DFT results

We ran rev-vdW-DF2 on an isolated sheet of indium monosulfide and found that its IP is 6.67 eV.
When a sheet of MoSSe is calculated with r²SCAN (remark: doubtful), the IP is 6.23 eV.
When an isolated sheet of S5SeW3 (+1.5% uniaxial strain along a shortest lattice vector) is calculated with GGA-PBEsol (remark: doubtful), the IP is 5.51 eV.
We ran HSE on a sheet of GeO and found that its IP is 6.29 eV.
We ran PW91 on an isolated sheet of GST124 and found that its IP is 4.87 eV.
We ran GGA-PBE on an isolated sheet of NbReS4 (+4.8% biaxial strain in its plane) and found that its IP is 5.49 eV.
When an isolated sheet of Bi2GaSbTe6 is calculated with PW91, the IP is 5.19 eV.
When an isolated sheet of SeTeW is calculated with HSE (remark: doubtful), the IP is 5.66 eV.
We ran HSE06@PBE on an isolated sheet of germanium monosulfide (-1.5% uniaxial strain along a shortest lattice vector) and found that its IP is 5.60 eV.
When an isolated sheet of ordered SnSe0.5S0.5 is calculated with rev-vdW-DF2, the IP is 4.41 eV.
We ran HSE on an isolated sheet of OSe2Y2 (on the lattice of Bi2OSe2) and found that its IP is 5.23 eV.
We ran HSE06@PBE on an isolated sheet of In5SbSe9 (remark: doubtful) and found that its IP is 5.79 eV.
When an isolated sheet of PtSe4Sn (+1.5% biaxial strain in its plane) is calculated with r²SCAN, the IP is 5.94 eV.
When an isolated sheet of ClScTe (+2.4% uniaxial strain in its plane, at right angles to a shortest lattice vector) is calculated with GGA-PBE, the IP is 6.89 eV.
When an isolated sheet of Bi2GeSeTe3 is calculated with GGA-PBEsol (remark: doubtful), the IP is 5.10 eV.
We ran GGA-PBEsol on an isolated sheet of ordered In0.5Ga0.5Te (remark: doubtful) and found that its IP is 5.35 eV.
When an isolated sheet of Nb4SiTe4 is calculated with PBE0@PBE (remark: doubtful: the step to a band edge, which was taken from another method's bands, may not hold here), the IP is 5.29 eV.
We ran LDA+U on an isolated sheet of ClINi (+1.2% biaxial strain in its plane) (remark: doubtful) and found that its IP is 5.49 eV.
We ran GGA-PBEsol on an isolated sheet of ordered Zn0.75Cd0.25Br2 (on the lattice of Zn3CoBr8) and found that its IP is 6.82 eV.
When an isolated sheet of BiScSeTe2 is calculated with GGA-PBEsol, the IP is 5.40 eV.
We ran HSE on an isolated sheet of HfS4Sn and found that its IP is 7.26 eV.
We ran DFT-LDA on an isolated sheet of tungsten disulphide (+3% biaxial strain in its plane) and found that its IP is 5.84 eV.
When an isolated sheet of gallium(II) selenide is calculated with HSE06@PBE, the IP is 5.90 eV.
When an isolated sheet of HfSe6Sn2 is calculated with PBE+SOC, the IP is 5.83 eV.
We ran PBEsol+U on an isolated sheet of ordered W0.5Mo0.5O3 (+0.5% uniaxial strain along a shortest lattice vector) (remark: doubtful) and found that its IP is 8.18 eV.
We ran PBE0@PBE on an isolated sheet of ordered AlTe0.25Se0.5S0.25 (+4% uniaxial strain in its plane, at right angles to a shortest lattice vector, other dimensions held) (remark: doubtful) and found that its IP is 6.17 eV.
We ran HSEsol on an isolated sheet of germanium monoselenide and found that its IP is 4.51 eV.
When a sheet of InGaS2 (on the lattice of InGaSe2) is calculated with PBE0@PBE, the IP is 6.88 eV.
When a sheet of PbO2 is calculated with optB88-vdW, the IP is 8.60 eV.
We ran LAK on a sheet of Pb2SSe (remark: doubtful) and found that its IP is 4.43 eV.
When an isolated sheet of chromium sulfur bromide is calculated with GGA-PBE, the IP is 5.73 eV.
When an isolated sheet of gallium(II) telluride (-2.4% biaxial strain in its plane) is calculated with GGA-PBE, the IP is 5.21 eV.